Simulation summary

Task: estimate the ωB97M-V//ωB97X-D3(BJ) result for the gas-phase ion-pair formation e⁻ + MgCp(NEt2) → Mg(NEt2)⁺ (rearranged) + Cp⁻ + e⁻ (remark: not checked against measurements).
Answer: thermochemical threshold at 0 K 8.39 eV

Task: estimate the r2SCAN on HSE06 geometries result for the complex formed by a nitrogen-on-oxygen substitution and a nitrogen-on-oxygen substitution (N$_{\mathrm{O}}$–N$_{\mathrm{O}}$) in hexagonal lanthanum oxide in P-3m1, no. 164 (charge +2, spin 1, on the O site with 6 La at a mean 2.73 Å and the O site with 4 La at a mean 2.39 Å, about Cs symmetry, nucleus: La with 6 O at 2.31 to 2.75 Å and 1 N at 2.70 Å, 2.7 Å from the atom with the most spin) (remark: the isotropic part lacks core polarization).
Answer: ¹³⁹La isotropic hyperfine coupling constant 33.7 MHz and b(¹³⁹La) (A∥ = a$_{iso}$ + 2b) 7.17 MHz

Q: What does r2SCAN give for H migration by the interstitial mechanism in TaSi2 in P6222 (at the highest saddle for diffusion along [001], H next to 2 Si and 1 Ta) (remark: rough, from a coarse k-mesh)?
A: The relaxation volume is 3.8 Å3.

Q: What does r2SCAN + one-dimensional multiphonon theory with HSE06 coupling give for the complex formed by the fluorine interstitial and a substitutional tin dopant (F$_{\mathrm{i}}$–Sn$_{\mathrm{Si}}$) in diamond cubic silicon (total magnetic moment 1 μB for q = 0 and 0 μB for q = -1, metastable configuration at q = 0) (remark: one charge is never the lowest (negative U); other routes probably dominate; such values missed their lab check badly, and real capture can be far faster)?
A: The electron capture cross section by direct multiphonon emission at 300 K for the defect in charge state 0 is 1.5e-20 cm².

Q: What does HSE06 on r2SCAN geometries give for Ga on Si's site at the threading edge (a-type) dislocation in SiC in P63mc (4H polytype, Burgers vector 1/3⟨11-20⟩, line along [0001], glide plane (1-100), lowest core structure found, one defect per 10.1 Å of line) (remark: the same calculation in r2SCAN missed its lab check in Si; may not be converged with the cell's size; a better reconstructed core would probably bind less)?
A: The E$_b$ to the dislocation (E$_b$ > 0 attractive), E$_F$ − E$_{VBM}$ = 0.97 eV is 1.92 eV and the E$_b$ to the dislocation (E$_b$ > 0 attractive), E$_F$ − E$_{VBM}$ = 1.89 eV is 1.52 eV.

Q: What does ωB97M-V/C-PCM//B3LYP-D4 give for the wet-etch step in which OH⁻(aq) breaks the Si-Si bond of Si(OH)$_3$-Si(SiH$_3$)(GeH$_3$)$_2$ (cluster model of SiGe) (associative pathway, 3 additional explicit waters, etchant concentration 1 mol/L) (remark: this method missed its lab check)?
A: The G(reactant complex) − G(separated reactants) at 25 °C is -18.7 kJ/mol, the ΔG$_{TS1}$ referenced to the separate reactants (Si–O bond making and H transfer, T = 25 °C) is 30.9 kJ/mol, the ΔG(INT1, adduct) at 25 °C relative to separated reactants is 11.0 kJ/mol, the Gibbs free energy change at 25 °C from the separated reactants to the second intermediate, with the bond broken and a new group bonded to the central atom is -66.3 kJ/mol, the ΔG(TS3, H transfer) vs. separated reactants at 25 °C is -36.3 kJ/mol and the G(product complex) − G(separated reactants) at 25 °C is -100.5 kJ/mol.

Q: What does r2SCAN give for Bi on Ti's site in amorphous TiSi (mean over sites) (remark: not checked against measurements; a learned potential made the glass; some hops end in hardly any well; some hops differ from the host atom's; only 2 sites gave a value; sites were chosen for an easy hop of the host's atom)?
A: The relative activation energy for vacancy hopping vs Ti (barrier difference less binding) is -0.55 eV.

Q: What does HSE06 give for a bromine-on-oxygen substitution (Br$_{\mathrm{O}}$) in bixbyite indium oxide (charge +2, spin 1/2, about C1 symmetry, nucleus: In with 5 O at 2.06 to 2.22 Å and 1 Br at 2.97 Å, 5.12 Å from the atom with the most spin)?
A: The C$_Q$(¹¹⁵In) is 153 MHz, the η$_{EFG}$ is 0.86, the spin-up minus spin-down electron count in the atom's Voronoi cell is 0.005 electrons, the atomic s spin population ρ$_s$ (PAW sphere) is -0.002 electrons, the local p-channel spin population (PAW-sphere projection) is -0.001 electrons and the atomic d spin population ρ$_d$ (PAW sphere) is 0.002 electrons.

Task: estimate the r2SCAN+rVV10 result for a free-standing (111) film of 6 cation layers cut from polar orthorhombic (Pca21) ZrO2 (polar axis c, 1×2 cell, with 2 × (OH⁻ added on the positive face and H⁺ added on the negative face), doped with 1 Si for Zr per 92 Å² cell, dopants in the outermost cation layer at the polarization's negative face) (remark: not checked against measurements).
Answer: average effective coordination number of Si 4.0, average bond length around silicon 1.651 Å, mean Si Bader charge 3.19 e and average change in bond vectors far from the dopants 0.00 Å

Task: estimate the r2SCAN+rVV10 result for the reaction Si-O + H2 → Si-H + H-O of one molecule with one Si-O bond in amorphous Si$_{44}$O$_{66}$ (SiOₓ, x = 1.5) (for a single 1.66 Å bond selected for its low transition-state energy, attacked Si coordinated by 2 O and 2 Si, leaving O by 2 Si, Si–O–Si angle 147°) (remark: not checked against measurements; the glass is a bond-switching model).
Answer: reactant complex energy with respect to the isolated molecule and the empty glass -0.14 eV

Q: What does PBEsol ΔSCF on r2SCAN+rVV10 geometries give for a Cl atom (bonded to Al, and to Ge of the surface) of intact adsorbed AlCl3 on bare Ge(100), with buckled dimers (p(2×2)) (coverage 0.78 per nm²) (remark: its lab check passed, but had no case like this)?
A: The Cl 2p3/2 BE (vs. E$_{vac}$ of the adsorbate-free surface, one-point calibration to experiment) is 203.94 eV.

Task: estimate the r2SCAN ΔSCF on r2SCAN+rVV10 geometries result for a Co atom (bonded to 7 C) of intact adsorbed CoCp(CO)2 on hydroxylated monoclinic ZrO2(-111), with 4.5 bridging OH per nm² (coverage 0.75 per nm²) (remark: not checked against measurements; less sure for a transition metal in a compound).
Answer: core-level cobalt 2p3/2 binding-energy shift relative to Co bonded to 7 C in gaseous CoCp(CO)2 -0.31 eV, initial-state part of the Co 2p3/2 shift (relative to Co bonded to 7 C in gaseous CoCp(CO)2) 0.84 eV and final-state (screening) part of the Co 2p3/2 shift (relative to Co bonded to 7 C in gaseous CoCp(CO)2) -1.15 eV

Task: estimate the r2SCAN+rVV10 result for the band of the antisymmetric deformation of CH3 bonded to N (12 modes per cell) at the reacting site after the step Zn-O-H* + Hf(NMe2)4 → Zn-O-Hf(NMe2)3* + HNMe2 (earlier: ZnMe2 binds at O-H and loses Me as CH4, then H2O replaces the grafted group's Me with OH, releasing CH4) on alpha-cristobalite SiO$_2$ (101) surface carrying 4.9 × 10¹⁴ single silanols/cm² (computational cell 1.6 nm² in area) (remark: not checked against measurements; the product may have lower forms).
Answer: infrared band strength per cell for out-of-plane polarisation 27 km/mol

Task: estimate the r2SCAN+rVV10//rev-vdW-DF2 result for the reaction Al(CH3CH(CH2)CH3)Cl2* → AlCl2* + CH3CH(CH2)CH3* on Al/Cu-terminated η2-CuAl(001) (axes b < c < a) (remark: this method puts whole depositions too far uphill).
Answer: ΔE of reaction with adsorbates at infinite separation 0.35 eV

Q: What does r2SCAN give for a Zn atom (bonded to 4 O; 2.22 Å from the defect) at interstitial H (charge +1; as a hydroxyl; nearest metals Zn at 2.2 Å, Zn at 2.4 Å, Zn at 2.4 Å, Zn at 2.5 Å and Zn at 3.2 Å) in amorphous In-Ga-Zn-O (In:Ga:Zn = 2:1:3) (remark: such values missed their lab check; a learned potential made the glass; includes a lasting rearrangement of the glass)?
A: The QCC C_Q for Zn-67 is 32.6 MHz and the quadrupolar asymmetry is 0.44.

Task: estimate the LDA on r2SCAN+rVV10 geometries result for a vacuum-separated HfO$_2$ (111) slab containing 10 cation planes and constructed from the non-centrosymmetric orthorhombic structure (space group Pca2_1) (polar axis: c, adsorbates: none) (remark: not checked against measurements).
Answer: E(parent bulk) − E(monoclinic P21/c bulk) 48.6 meV per cation and E$_{vac}$ at the face with positive polarisation charge referenced to E$_{vac}$ at the face with negative polarisation charge -4.21 eV